First-principles data

DFT-r2SCAN gives LiInS2 (lithium thioindate) [Cm] an O2 uptake by weight in the first reaction step of 13.8 %.
r²SCAN+D4 gives S2O3Cl4 [P-1] a volume per atom of 21 Å³/atom.
DFT-r2SCAN gives Gd4O5F2 [R-3m] a maximum atomic magnetic moment μ_max of 6.85 μ_B, a net magnetization of 0.00 T and a lowest energy among non-FM spin configurations, referenced to FM of -3 meV per magnetic atom.
r²SCAN+U predicts that MnP4O11 [P-1] has a theoretical density of 2.82 g/cm^3 and a ΔE vs. competing phases of 5 meV atom⁻¹.
DFT-r2SCAN gives LiFe4Al8 [I4/mmm] a theoretical density of 3.98 g/cm^3, a ΔE vs. competing phases of 14 meV atom⁻¹, a cohesive energy E_c of 4.00 eV/atom and a DOS(E_F) of 0.44 per eV per atom.
r²SCAN+U gives Sr2CrO4 [Fd-3m] a maximum atomic magnetic moment μ_max of 1.57 μ_B, a net magnetization of 0.22 T and a lowest energy among non-FM spin configurations, referenced to FM of 0.6 meV per magnetic atom.
DFT-PBE gives TaRuSi [Pnma] a theoretical band gap of 0.0 eV. As measured, TaRuSi (oI36, Ima2) has a band gap of 0 eV (a metal, no gap).
rev-vdW-DF2 predicts that Cs2Se [P4/mmm] has a volume per atom of 49 Å³/atom.
r²SCAN+U+rVV10 predicts that MnFe2O2F4 [Pnnm] has a volume per atom of 12 Å³/atom.
DFT-r2SCAN gives AgF3 [C2221] a volume per atom of 14 Å³/atom.
DFT-r2SCAN predicts that Sr2ZnH6 [Fm-3m] has a volume per atom of 12 Å³/atom.
DFT-r2SCAN predicts that Li4Ti3Cl8 [R3m] (no spin) has a ΔE_f of -1.6 eV/atom.
HSE06+D3 gives NaBiSeS [Cc] a theoretical band gap of 1.2 eV.
DFT-r2SCAN gives KHfF5 [Pnma] a volume per atom of 17 Å³/atom.
DFT-r2SCAN gives ZrIn3 [Pm-3m] a theoretical density of 8.07 g/cm^3, a cohesive energy E_c of 3.50 eV/atom and a DOS(E_F) of 0.49 per eV per atom.
DFT-r2SCAN predicts that Sr2GdSbO6 [P21/c] (remark: the magnetic order is undecided) has a net magnetization of 0.0 μ_B/atom.
DD-RSH-CAM with spin-orbit coupling predicts that Cs2CaThO4 [Pnnm] has a theoretical band gap of 5.3 eV.
DFT-r2SCAN predicts that SrRu2GeSi [Fdd2] has a theoretical density of 6.51 g/cm^3, a cohesive energy E_c of 5.24 eV/atom and a DOS(E_F) of 0.22 per eV per atom.
DFT-r2SCAN predicts that MnGeTe3 [R-3] has a volume per atom of 30 Å³/atom.
DFT-r2SCAN predicts that Pb3S2I2 [C2/m] has a r2SCAN high-frequency relative permittivity of 8.47.
DFT-PBE gives GdMnCl [P6_3/mmc] a theoretical density of 5.55 g/cm^3, a ΔE vs. competing phases of 0 meV atom⁻¹, a cohesive energy E_c of 4.06 eV/atom and a DOS(E_F) of 0.31 per eV per atom.
DFT-r2SCAN predicts that BeMoN2 [P6_3/mmc] has a volume per atom of 8 Å³/atom.
DFT-r2SCAN gives LiCr5S8 [P-1] a ΔE_f of -1.1 eV/atom.
DFT-r2SCAN gives GdFe2Ge2 [I4/mmm] a theoretical density of 8.14 g/cm^3, a ΔE vs. competing phases of -22 meV atom⁻¹, a cohesive energy E_c of 4.67 eV/atom and a DOS(E_F) of 0.34 per eV per atom.
DFT-r2SCAN gives YMn2CP [Cmcm] a ΔE_f of -0.7 eV/atom.
r²SCAN+U gives FePtF5 [P-1] a theoretical density of 5.94 g/cm^3 and a ΔE vs. competing phases of 68 meV atom⁻¹.
r²SCAN+U gives CoMn2HF5 [P2/m] a theoretical smallest direct gap of 2.39 eV.
DFT-r2SCAN gives K4MgZnSi2 [C2/m] a theoretical density of 1.94 g/cm^3, a ΔE vs. competing phases of 52 meV atom⁻¹ and a cohesive energy E_c of 2.05 eV/atom.
DFT-PBE predicts that NbC2 (niobium dicarbide) [P6/mmm] has a net magnetization of 0.0 μ_B/atom.
DFT-r2SCAN predicts that YFe2O4 [R-3m] has a net magnetization of 0.0 μ_B/atom.
DFT-r2SCAN predicts that Cs2KAg2Cl5 [Immm] has a volume per atom of 32 Å³/atom.
DFT-r2SCAN gives Li2SrCrN3 [Pbca] a theoretical band gap of 1.2 eV.